Crystal & Space group & Case & measured & Method & Result \\
\hline
rhombohedral Sn$_4$C$_3$Ge & #160 & under biaxial strain of +1.6% in the (0001) plane & - & rev-vdW-DF2 & calculated E$_{gap}$ 0.0 eV \\
orthorhombic tungsten palladium silicide (WPdSi) & #62 & - & - & DFT-PBE & near-Fermi-level density of states (DOS, window half-width ≈ 0.4 eV) 0.522 states/eV per atom \\
Cu2GaAlO4 & C2/m & - & - & DFT-PBE & crystal density 5.504 g cm⁻³; average nearest-neighbor distance 1.900 Å; lattice parameter a 11.62 Å; b lattice parameter 2.948 Å; unit cell dimension c 5.126 Å; β (conventional cell) 98.44 degrees \\
CaAgCoAs2 & I-4m2 & -0.5% biaxial strain in the (001) plane & - & DFT-PBE & perpendicular strain ε$_⊥$ along the (001) normal 0.850 % \\
zinc-blende LiF & F-43m & - & LiF (Fm-3m): band gap 13.6 eV (direct) & B3LYP & calculated E$_{gap}$ 10.4 eV \\
L11 PtCu & - & - & - & optB86b-vdW & near-Fermi-level density of states (DOS, window half-width ≈ 0.2 eV) 0.431 states/eV per atom; mean magnitude of the group velocity on the Fermi surface 7.329 10⁵ m/s \\
orthorhombic GeSi$_2$ & #44 & under biaxial strain of +1.6% in the (001) plane & - & DFT (LDA) & volume 21 Å^3/atom \\
hexagonal potassium beryllium antimonide (KBeSb) & #194 & - & - & PET-MAD-S 1.6 (machine-learned potential) & volume 28 Å^3/atom \\